Computed values

We ran PBEsol on r2SCAN+rVV10 geometries on an isolated slab with 6 metal-atom layers built from bulk ferroelectric Pca21 Hf₀.₅Zr₀.₅O₂ in the (100) orientation (c-axis polar, Hf and Zr planes alternating, (1×2) cell, no adsorbates, 1 Be substituted for Hf and 1 O vacancy in each 51 Å² cell, dopants in the first cation layer at the face of lower vacuum level before doping) (remark: not checked against measurements) and found that its ΔE_sol per Be, B4 BeO → m-HfO₂ is 0.143 eV per Be and its vacuum-level step of the doped film minus that of the undoped film (each as the originally higher-level face minus the other) is 0.03 eV.